First-principles data

intermetallic Ta3MoCo2 (Fmm2, #42) was studied in r2SCAN, where its volume equals 14.9 Å³/atom.
Al6WO12 (R-3) was studied in SCAN+rVV10 (remark: doubtful), where its CBM effective mass equals 6.49 m₀.
Within CAM-B3LYP+SOC, CuAlSTe (Cc, #9) is found to have a calculated minimum vertical band gap of 5.139 eV.
Mn2B2Si (Cmmm, #65) was studied in LDA, where its volume equals 8.1 Å³/atom.
Within HSE06, intermetallic ScZrNi2 (P4/mmm, #123) is found to have a density of states within about 0.2 eV of the Fermi energy of 0.643 states/eV per atom, an avg. Fermi velocity vF of 5.046 10⁵ m/s, a GH of 46.27 GPa, an aggregate Young's modulus Y (VRH) of 122.8 GPa, a C11 of 208.5 GPa and a C12 of 80.33 GPa.
silver aluminum telluride (AgAlTe2) (Pmn21, #31) (-0.8% biaxial strain in the (100) plane) was studied in HSE06, where its calculated minimum vertical band gap equals 0.794 eV, its energy difference ΔE with respect to the unstrained lattice equals 0.883 meV atom⁻¹ and its average in-plane stress (tensile positive) equals -0.556 GPa. Experiment gives unstrained AgAlTe2 (I-42d) a band gap of 2.27 eV.
Within LDA, Ca2Cd2AsS2Cl (Imm2, #44) is found to have a calculated minimum vertical band gap of 0.304 eV.
Within PBEsol, magnesium strontium sulfide (Mg2SrS3) (P-3m1, #164) is found to have an incompressibility of 68 GPa.